ωB97X-D3(BJ) run on gaseous NiOF⁺, quintet, cation of: fluorooxonickel (remark: a ground state's spin is unsure) finished: distance between Ni and O = 1.857 Å, distance between Ni and F = 1.681 Å, θ(F–Ni–O) = 147 °
ωB97X-D3(BJ) run on gas-phase protolysis Ni(acac)2 + CH3OH → Ni(CH3O)(acac) + Hacac, Hacac: acetylacetone (enol), acac: acetylacetonate finished: length of the newly formed Ni–O bond in the first product = 1.75 Å, MBO of the newly formed Ni–O bond in product 1 = 1.02, Hirshfeld charge of Ni in the first product = 0.42 e, H-O distance (new bond, second product) = 1.01 Å, Mayer's bond order for the new hydrogen-oxygen bond in the second-listed product = 0.86